First-principles data

When the band of the skeletal bend at C bonded to O and Ru (mixed with the skeletal bend at Ru bonded to two C and three O; the higher in wavenumber of 2 such; 2 modes per cell) at the reacting site after the step O-Ru(C5H5)(CO)2* + H2O → O-Ru(OH)(CO)2* + CpH (earlier: RuCpEt(CO)2 binds at O-H and loses Et as C2H6) on (101) surface of α-cristobalite SiO₂ with 4.9 Q³ silanols/nm² (1.6 nm² cell) is calculated with r²SCAN+rVV10 (remark: such values missed their lab check in r2SCAN+rVV10; the product may have lower forms), the harmonic wave number of the lowest-energy mode in the band is 527 cm-1 and the ν̃_harm of the band's highest-wavenumber component is 556 cm-1.